Compound	Symmetry	System	Method	Interatomic distance of the Ru-Ru neighbours stretched most by the load at 0% strain in compression [Å]	Interatomic distance of the Ru-Ru neighbours stretched most by the load at 0.8% strain in compression [Å]	Interatomic distance of the Ru-Ru neighbours stretched most by the load at 2% strain in compression [Å]	Interatomic distance of the Ru-Ru neighbours stretched most by the load at 4% strain in compression [Å]	Interatomic distance of the Ru-Ru neighbours stretched most by the load at 6% strain in compression [Å]	Interatomic distance of the Ru-Ru neighbours stretched most by the load at 8% strain in compression [Å]
elemental ruthenium (Ru)	P6_3/mmc, No. 194	under uniaxial compression along [10-10], all other stress components relaxed	r²SCAN	2.704	2.710	2.720	2.738	2.761	2.792